DFT results

Calculations on Sc2InGaSe6 (#146) with r2SCAN meta-GGA yield a mass density of 5.135 g cm⁻³, an average nearest-neighbor distance of 2.618 angstrom, a lattice constant a of 6.769 angstrom, a c-axis length of 18.29 angstrom and an average of the 4 shortest interatomic distances from the Se site of 2.711 angstrom. With rev-vdW-DF2, we obtain for NbSn4S8Se2 (P3m1) a mass density of 4.759 g cm⁻³, an average nearest-neighbor distance of 2.592 angstrom, a lattice constant a of 3.657 angstrom, a c-axis length of 29.59 angstrom and an average of the 6 shortest interatomic distances from the Nb site of 2.541 angstrom. Calculations on Na2TaNbO6 (#123) with GGA-PBE yield a mass density of 5.488 g cm⁻³, an average nearest-neighbor distance of 2.149 angstrom, a lattice constant a of 3.977 angstrom, a c-axis length of 7.954 angstrom and an average of the 12 shortest interatomic distances from the Na site of 2.812 angstrom. With PBE+D3(BJ), we obtain for PtSSe (#164) a mass density of 9.209 g cm⁻³, an average nearest-neighbor distance of 2.461 angstrom, a lattice constant a of 3.673 angstrom, a c-axis length of 9.448 angstrom and an average of the 6 shortest interatomic distances from the Pt site of 2.461 angstrom. With r2SCAN meta-GGA, we obtain for Hf2GeSiO8 (#44) a mass density of 7.710 g cm⁻³, an average nearest-neighbor distance of 1.857 angstrom, a lattice constant a of 6.426 angstrom, a lattice parameter b of 6.498 angstrom, a c-axis length of 6.041 angstrom and an average of the 6 shortest interatomic distances from the Hf site of 2.056 angstrom. With PBE+D3(BJ), we obtain for NbSTe (#160) a mass density of 6.470 g cm⁻³, an average nearest-neighbor distance of 2.570 angstrom, a lattice constant a of 3.459 angstrom, a c-axis length of 18.76 angstrom and an average of the 6 shortest interatomic distances from the Nb site of 2.627 angstrom. With GGA-PBEsol, we obtain for tetragonal NaNbO3 (#127) a mass density of 4.591 g cm⁻³, an average nearest-neighbor distance of 2.082 angstrom, a lattice constant a of 5.477 angstrom, a c-axis length of 3.953 angstrom and an average of the 6 shortest interatomic distances from the Nb site of 1.977 angstrom. As measured, it has a = 5.564, c = 3.943 Å (phase II, tetragonal, 873 K). As measured, NaNbO3 (orthorhombic, Pbcm) has a density of 4.55 g/cm³. Calculations on YLuAl2O6 (#121) with GGA-PBE yield a mass density of 6.729 g cm⁻³, an average nearest-neighbor distance of 1.973 angstrom, a lattice constant a of 5.236 angstrom, a c-axis length of 7.450 angstrom and an average of the 12 shortest interatomic distances from the Y site of 2.639 angstrom.